Simulation summary

Pt2Cu3Zn (Cmmm) by DFT-r2SCAN => Im ε_inter at ħω = 0.5 eV 36, Im ε_inter at ħω = 0.75 eV 33, Im ε_inter at ħω = 1 eV 31, Im ε_inter at ħω = 1.25 eV 32, Im ε_inter at ħω = 1.5 eV 25, Im ε_inter at ħω = 2 eV 19
Ni3Pt2Ga8 (No. 65) by DFT-r2SCAN => Im ε_inter at ħω = 0.5 eV 104, Im ε_inter at ħω = 0.75 eV 59, Im ε_inter at ħω = 1 eV 34, Im ε_inter at ħω = 1.25 eV 20, Im ε_inter at ħω = 1.5 eV 16, Im ε_inter at ħω = 2 eV 11